formula & space group & case & functional & result \\
\hline
cubic Laves phase Co$_{2}$Zr & - & nonmagnetic calculation & PBE & rigidity modulus 90 GPa; Young's modulus E 232 GPa \\
monoclinic ferric niobate & P2/c & - & r2SCAN+U & rigidity modulus 78 GPa; Young's modulus E 206 GPa \\
Zr2Ni9Ir & P-4m2 & - & r2SCAN & rigidity modulus 105 GPa; Young's modulus E 270 GPa \\
NaRh$_{2}$Zn$_{3}$ intermetallic & P6/mmm & - & r2SCAN & rigidity modulus 44 GPa; Young's modulus E 114 GPa \\
Cr3GaC & Pm-3m & - & r2SCAN & rigidity modulus 125.5 GPa; Young's modulus E 292 GPa \\
NaSrLaH$_{6}$ (sodium strontium lanthanum hydride) & P3 & - & r2SCAN & rigidity modulus 27.5 GPa; Young's modulus E 66 GPa \\
PdSn4 & Ccce & - & r2SCAN & rigidity modulus 26 GPa; Young's modulus E 69 GPa \\
MgZn2-type Os$_{2}$Yb & - & nonmagnetic calculation & r2SCAN & rigidity modulus 57 GPa; Young's modulus E 157 GPa \\
Ti$_{2}$ReIr intermetallic & Fm$\bar{3}$m & - & r2SCAN & rigidity modulus 132 GPa; Young's modulus E 337 GPa \\
GdH3 & Fm-3m & - & r2SCAN & rigidity modulus 40 GPa; Young's modulus E 105 GPa \\
ScCu$_{2}$Ge$_{2}$ (scandium copper germanide) & I4/mmm & - & r2SCAN & rigidity modulus 55 GPa; Young's modulus E 143 GPa \\
ScCoSi & Pnma & - & r2SCAN & rigidity modulus 89.9 GPa \\